First-principles data

Task: estimate the r2SCAN+rVV10 result for CaPb2I6 (space group R-3m).
Answer: elastic tensor component C11 28.8 GPa, elastic tensor component C12 9.4 GPa, elastic tensor component C13 8.6 GPa, elastic tensor component C33 19.1 GPa, elastic tensor component C44 5.9 GPa and elastic tensor component C14 -2.3 GPa

Task: estimate the DFT (r2SCAN) result for KLuW2O8 (space group C2/c).
Answer: elastic tensor component C46 -20.0 GPa

Q: What does DFT (r2SCAN) give for La12ZnSn3 (space group P4/mmm)?
A: The elastic tensor component C11 is 63.0 GPa, the elastic tensor component C12 is 30.8 GPa, the elastic tensor component C13 is 30.2 GPa, the elastic tensor component C33 is 58.9 GPa, the elastic tensor component C44 is 24.2 GPa and the elastic tensor component C66 is 26.8 GPa.

Task: estimate the DFT (r2SCAN) result for ScCo4Sn6 (space group I-42m).
Answer: elastic tensor component C11 203 GPa, elastic tensor component C12 59.0 GPa, elastic tensor component C13 73.7 GPa, elastic tensor component C33 214 GPa, elastic tensor component C44 61.6 GPa and elastic tensor component C66 33.3 GPa

Q: What does r2SCAN+rVV10 give for Cu2(OH)3Cl (space group P21/m)?
A: The elastic tensor component C11 is 82.4 GPa, the elastic tensor component C12 is 38.3 GPa, the elastic tensor component C13 is 27.6 GPa, the elastic tensor component C22 is 129 GPa, the elastic tensor component C23 is 27.5 GPa and the elastic tensor component C33 is 66.6 GPa.

Task: estimate the r2SCAN+rVV10 result for C5H9N2NaO6 (space group P-1).
Answer: elastic tensor component C24 -0.9 GPa, elastic tensor component C25 -0.3 GPa, elastic tensor component C26 -1.0 GPa, elastic tensor component C34 0.4 GPa, elastic tensor component C35 0.5 GPa and elastic tensor component C36 -4.5 GPa

Task: estimate the r2SCAN+rVV10 result for C7H11KO9S (space group P-1).
Answer: elastic tensor component C44 6.8 GPa, elastic tensor component C55 9.9 GPa, elastic tensor component C66 6.4 GPa, elastic tensor component C14 2.8 GPa, elastic tensor component C15 -1.6 GPa and elastic tensor component C16 0.0 GPa

Q: What does DFT (r2SCAN) give for Co2Ni8Pt (space group C2/m)?
A: The elastic tensor component C11 is 369 GPa, the elastic tensor component C12 is 184 GPa, the elastic tensor component C13 is 118 GPa, the elastic tensor component C22 is 296 GPa, the elastic tensor component C23 is 193 GPa and the elastic tensor component C33 is 364 GPa.

Task: estimate the DFT (r2SCAN) result for Mg2HfZn3 (space group P4/mmm).
Answer: elastic tensor component C11 110 GPa, elastic tensor component C12 65.4 GPa, elastic tensor component C13 54.2 GPa, elastic tensor component C33 102 GPa, elastic tensor component C44 73.5 GPa and elastic tensor component C66 61.8 GPa

Task: estimate the DFT (r2SCAN) result for Sc3Ni2Si3 (space group Cmcm).
Answer: elastic tensor component C44 90.0 GPa, elastic tensor component C55 84.2 GPa and elastic tensor component C66 81.9 GPa

Task: estimate the DFT (r2SCAN) result for Lu3CuO6 (space group P-1).
Answer: elastic tensor component C45 7.5 GPa, elastic tensor component C46 -6.6 GPa and elastic tensor component C56 -11.2 GPa

Q: What does r2SCAN+rVV10 give for Sr2PtZn (space group R3m)?
A: The elastic tensor component C11 is 68.1 GPa, the elastic tensor component C12 is 36.7 GPa, the elastic tensor component C13 is 12.6 GPa, the elastic tensor component C33 is 32.3 GPa, the elastic tensor component C44 is 6.3 GPa and the elastic tensor component C14 is 2.4 GPa.

Task: estimate the r2SCAN+rVV10 result for beta-TeO2 (space group Pbca).
Answer: elastic tensor component C11 40.8 GPa, elastic tensor component C12 38.9 GPa, elastic tensor component C13 26.6 GPa, elastic tensor component C22 94.5 GPa, elastic tensor component C23 26.9 GPa and elastic tensor component C33 51.1 GPa

Q: What does DFT (r2SCAN) give for Y3Ga3Al (space group C2/m)?
A: The elastic tensor component C44 is 72.8 GPa, the elastic tensor component C55 is 49.5 GPa, the elastic tensor component C66 is 58.7 GPa, the elastic tensor component C15 is -2.9 GPa, the elastic tensor component C25 is 2.1 GPa and the elastic tensor component C35 is 2.4 GPa.

Task: estimate the DFT (r2SCAN) result for V5Ge3 (space group P63/mcm).
Answer: elastic tensor component C11 278 GPa, elastic tensor component C12 97.4 GPa, elastic tensor component C13 25.2 GPa, elastic tensor component C33 273 GPa and elastic tensor component C44 71.1 GPa

Task: estimate the DFT (r2SCAN) result for La2Cu3Au (space group Fmmm).
Answer: elastic tensor component C11 85.5 GPa, elastic tensor component C12 56.1 GPa, elastic tensor component C13 55.1 GPa, elastic tensor component C22 118 GPa, elastic tensor component C23 87.9 GPa and elastic tensor component C33 118 GPa